Computed values

Pt3Ni7 (space group Pmm2), (110) surface, 8.4 Å film | N12 | work function: 4.96 eV
Al2Mg2S2Se3 (space group P-3m1), two-dimensional (2D) nanosheet, 1 layer | r²SCAN+D3(BJ) | E_form: -1.33 eV per atom
Sr2MgRh4As3 (space group C222), Al substituting for As (4-fold site), 1 in 9 | DFT (PBEsol) | DOS within ~0.4 eV of EF: 0.545 states/eV per atom
ScZr4 (space group C2/m) | r2SCAN meta-GGA | a-axis length: 10.17 Å | cell parameter along the b axis: 4.516 Å | cell parameter along the c axis: 7.199 Å